DFT results

Compound & System & Functional & Remark & Effective coordination number (ECN) of Al & Mean Al bond length [angstrom] & Effective coordination number (ECN) of Fe & Mean Fe bond length [angstrom] & Effective coordination number (ECN) of N & Mean N bond length [angstrom] \\
\hline
B3-type AlN with Fe at 16.7% cation-site occupancy & stress-free, one quasi-random Al40Fe8N48 cell & r2SCAN+rVV10 & an electronic state is unsure & 4.0 & 1.891 & 4.0 & 1.963 & 4.0 & 1.901 \\